DFT results

Calculations on orthorhombic BaSi2 with r2SCAN with spin–orbit coupling (remark: The undoped crystal's own electrons and holes change the coefficient by 10 μV/K or more up to 10¹⁸ per cm³ at 900 K, and the second set's often at heavier doping and lower temperature too. Those values hang on the gap, and on giving electrons and holes the same relaxation time. r2SCAN usually makes a gap too narrow. HSE06 gives these bands a gap of 1.28 eV) yield an undoped electrical conductivity over relaxation time along the a axis at 600 K of 0.00039 ×10¹⁸ per Ω m s, an undoped electrical conductivity over relaxation time along the a axis at 900 K of 0.021 ×10¹⁸ per Ω m s, an undoped electrical conductivity over relaxation time along the b axis at 600 K of 0.00032 ×10¹⁸ per Ω m s, an undoped electrical conductivity over relaxation time along the b axis at 900 K of 0.017 ×10¹⁸ per Ω m s, an intrinsic σ/τ along c at 600 K of 0.00028 ×10¹⁸ per Ω m s and an intrinsic σ/τ along c at 900 K of 0.013 ×10¹⁸ per Ω m s.

With r2SCAN+U, we obtain for Ba2MnNbO6 [C2/c] (remark: without LO-TO splitting) a highest-frequency Γ mode without LO–TO splitting of 772 1/cm.

Calculations on monoclinic CaZn(TeO3)2 [C2/c] with r2SCAN+rVV10 yield a Te rms displacement from equilibrium along a, ⟨u_a²⟩^(1/2), at 298 K of 0.102 Å, a b-axis RMS displacement of Te at 298 K of 0.117 Å, a u_rms of Te along c at 298 K of 0.113 Å, an O rms displacement from equilibrium along a, ⟨u_a²⟩^(1/2), at 298 K of 0.148 Å, a b-axis RMS displacement of O at 298 K of 0.153 Å and a u_rms of O along c at 298 K of 0.126 Å.

Calculations on p-type conduction in monoclinic MgGeO3 [P2_1/m] with HSE06 with spin–orbit coupling yield a thermoelectric power (TEP) at 300 K with doping of 1e+18 per cubic centimetre of 763 μV/K, a thermoelectric power (TEP) at 300 K with doping of 1e+19 per cubic centimetre of 565 μV/K, a thermoelectric power (TEP) at 300 K with doping of 1e+20 per cubic centimetre of 369 μV/K and a thermoelectric power (TEP) at 300 K with doping of 1e+21 per cubic centimetre of 186 μV/K.